DFT results

Ti at the coincidence interface of Cu(111) with Ti(0001), one solute atom per 0.66 nm², matched at 4:3 surface cells, rotated by 30°, Ti strained by -0.6% and -0.6% / r²SCAN (remark: this method missed its lab check; an idealized interface, with no sites tried inside the Ti; the conductor would break within itself first) / Rice-Wang change in the work of separation per solute atom (negative if embrittling) (solute on the Cu fracture surface): 0.07 eV / change in the work of separation per area (solute on the Cu fracture surface): 0.02 J/m²
amorphous In-Ga-Zn-O (In:Ga:Zn = 2:1:2), O atom (bonded to 2 Ga and 1 Zn; 3.71 Å from the defect) at an O vacancy holding one H (charge -1; as H on metal; the missing O was bonded to 1 In, 1 Ga and 1 Zn; nearest metals Ga at 1.9 Å, Zn at 1.9 Å, In at 2.2 Å, In at 3.5 Å and Ga at 3.5 Å) / r²SCAN (remark: such values missed their lab check; a learned potential made the glass; it may ionize in a larger cell; metals trap two of the electrons, and in HSE06 such forms are almost never as stable as charge +1) / quadrupole coupling C_Q of ¹⁷O: 4.14 MHz / field-gradient asymmetry η: 0.20
tetragonal polymorph of HfO2 (P42/nmc) with silicon replacing 6.25% of the host cations, lattice-matched to the polar phase's (001) plane under 0% biaxial strain, own minimum-energy orientation, cation disorder from a single Hf30Si2O64 SQS / DFT-LDA (remark: not checked against measurements; the tetragonal cell is distorted, and is tetragonal only on average) / shortest edge of the pseudocubic cell: 4.948 Å / middle edge of the pseudocubic cell: 4.993 Å / longest edge of the pseudocubic cell: 5.207 Å
a-Si2N2O (NH2: 1.7 nm⁻², OH: 3.4 nm⁻², NH: 3.4 nm⁻²), reaction O-H* + Ru(EtCp)2 → O-Ru(EtCp)* + EtCpH (Ru(EtCp)2 = bis(ethylcyclopentadienyl)ruthenium), 1.18 nm² of surface per supercell / HSE06-D3(BJ)//r2SCAN+rVV10 (remark: not checked against measurements; its edge-sharing tetrahedra may be unusually reactive; one patch of a glass that a learned potential made; the slab has a lower form) / reaction energy (from the separated reactants to the adsorbed products): 0.58 eV / reaction energy (from the separated reactants to the separated products): 2.13 eV / reaction energy (from the separated reactants to the separated products, with the surface annealed): 2.05 eV / desorption energy of the gaseous product: 1.55 eV
pseudomorphic Co on Al(111) / r2SCAN+rVV10 (remark: this method missed its lab check on wetting; the reference is hcp Co, though this method puts fcc lower) / energy per atom to add monolayer 1 from the unstrained bulk metal (negative if it wets): 0.67 eV / energy per atom to add monolayer 2 from the unstrained bulk metal: 0.18 eV / energy per atom to add monolayer 3 from the unstrained bulk metal: 0.29 eV / change in surface energy from the first monolayer, against the bulk metal: 1.57 J/m²
amorphous InGaZnO4 of low density (4.75 g/cm³), O atom (bonded to 1 In, 1 Ga and 1 Zn; to 2 In, 1 Ga and 1 Zn without the defect; 3.45 Å from the defect) at an O vacancy (charge +2; the missing O was bonded to 3 In and 1 Ga; nearest metals In at 2.4 Å, In at 2.6 Å, Ga at 2.7 Å, In at 3.0 Å and Zn at 3.6 Å) / r²SCAN (remark: such values missed their lab check; a learned potential made the glass; the structure isn't a minimum in HSE06; includes a lasting rearrangement of the glass; the sign means little, as η is near 1) / quadrupole coupling C_Q of ¹⁷O: 4.84 MHz / field-gradient asymmetry η: 0.90
alpha-quartz germanium(IV) oxide, P substitutional on O / DD-RSH-CAM / distance from the P atom to its nearest neighbour, O (charge +5): 1.53 Å / displacement of the P atom from the lattice site (charge +5): 1.22 Å / distance from the P atom to its nearest neighbour, O (charge +3): 1.54 Å / displacement of the P atom from the lattice site (charge +3): 0.86 Å / distance from the P atom to its nearest neighbour, O (charge +1): 1.62 Å / displacement of the P atom from the lattice site (charge +1): 0.96 Å
gaseous HfMe, name: methylhafnium / binary-encounter-Bethe (BEB) theory on Hartree-Fock orbitals with an ωB97M-V threshold (remark: not checked against measurements; its ionization threshold is unsure; Hartree-Fock's electronic state may differ from DFT's) / total electron-impact ionization cross section at 8 eV: 0.702 Å² / total electron-impact ionization cross section at 10 eV: 1.96 Å² / total electron-impact ionization cross section at 12 eV: 3.09 Å² / total electron-impact ionization cross section at 15 eV: 4.55 Å² / total electron-impact ionization cross section at 20 eV: 6.62 Å² / total electron-impact ionization cross section at 30 eV: 8.68 Å²